bare Ru(0001) surface, reaction RuCp2 → C10H9Ru* + H* (by C-H scission; RuCp2 = bis(cyclopentadienyl)ruthenium) at a full inhibitor layer of pyridine (bound by pyridine → pyridine*; 2.5 per nm²), less one molecule per cell,, cell footprint 1.57 nm², gas pressure set to 10 Pa / transition-state theory on rev-vdW-DF2//r2SCAN+rVV10 (remark: not checked against measurements; from a constrained structure, not a true saddle; with estimated vibrations) / Arrhenius activation energy of the reaction from the adsorbed state at 250 °C: 0.14 eV / base-10 logarithm of the unimolecular rate constant from the adsorbed state in s⁻¹ at 250 °C: 11.8 / decadic logarithm of the reverse reaction rate constant, k in s⁻¹, at 250 °C: 7.6 / log10 of the fraction of impinging molecules that react at 250 °C: 0.0